crystal  space group  functional  enthalpy of formation [eV per atom]
AgGa(SeO4)2  R-3, no. 148  r²SCAN+rVV10  -0.93
pyrochlore Y2V2O7  -  r2SCAN  -3.25